Task: estimate the GGA-PBEsol result for VNbWRu3 (space group P4mm).
Answer: density of states N(E) averaged over approximately EF ± 0.2 eV 0.976 states/eV per atom

Q: What does GGA-PBEsol give for Ru4TiW3 (space group I4/mmm, no. 139) (on the lattice of Nb3Ru4Ti)?
A: The density of states N(E) averaged over approximately EF ± 0.2 eV is 0.814 states/eV per atom, the G_VRH is 78.17 GPa, the Young's modulus E in the Hill approximation is 212.3 GPa, the C11 is 349.4 GPa, the C12 is 164.0 GPa and the C13 is 224.7 GPa.

Q: What does HSE06 hybrid DFT give for GeSnY (space group P6_3/mmc, no. 194) (remark: doubtful)?
A: The density of states N(E) averaged over approximately EF ± 0.2 eV is 0.462 states/eV per atom.

Q: What does r2SCAN+SOC give for AlCu5Zn4 (space group P4/mmm, no. 123)?
A: The density of states N(E) averaged over approximately EF ± 0.2 eV is 0.220 states/eV per atom.

Task: estimate the r2SCAN-L result for Al3BN3Sb (space group P3m1, no. 156).
Answer: density of states N(E) averaged over approximately EF ± 0.2 eV 0.150 states/eV per atom

Task: estimate the GGA-PBEsol result for TiFe4Ir (space group F-43m) (+1.2% uniaxial strain along [001]).
Answer: density of states N(E) averaged over approximately EF ± 0.2 eV 1.210 states/eV per atom, near-EF spin polarization -14.28 %, maximum atom-resolved spin moment 1.706 μB, E_MCA (positive: easy axis, negative: easy plane) -0.027 meV atom⁻¹, uniaxial magnetocrystalline anisotropy constant Ku (positive for easy axis) -0.369 MJ/m³ and orbital magnetic moment μL of the most magnetic species 0.084 μB

Task: estimate the GGA-PBEsol result for GaNa3Te4 (space group I-42m, no. 121).
Answer: density of states N(E) averaged over approximately EF ± 0.2 eV 0.897 states/eV per atom

Q: What does GGA-PBEsol give for Hg2MgSSe2 (space group P3m1, no. 156)?
A: The density of states N(E) averaged over approximately EF ± 0.2 eV is 0.395 states/eV per atom.

Task: estimate the HSE06 hybrid DFT result for Mn2SbBi (space group R-3m) (on the lattice of Sc2SbBi).
Answer: density of states N(E) averaged over approximately EF ± 0.2 eV 0.284 states/eV per atom, near-EF spin polarization 50.43 % and maximum atom-resolved spin moment 4.545 μB

Q: What does DFT-LDA give for Bi2Cd2Sr (space group P-3m1, no. 164)?
A: The density of states N(E) averaged over approximately EF ± 0.2 eV is 0.059 states/eV per atom, the G_VRH is 13.15 GPa, the Young's modulus E in the Hill approximation is 35.89 GPa, the C11 is 75.06 GPa, the C12 is 34.51 GPa and the C13 is 28.91 GPa.

Task: estimate the SG4 result for Ag5Al3 (space group C2/m).
Answer: density of states N(E) averaged over approximately EF ± 0.2 eV 0.259 states/eV per atom

Q: What does DFT-LDA give for Sc2FeIn (space group P4/mmm)?
A: The density of states N(E) averaged over approximately EF ± 0.2 eV is 0.420 states/eV per atom and the average band velocity magnitude at EF is 4.333 10⁵ m/s.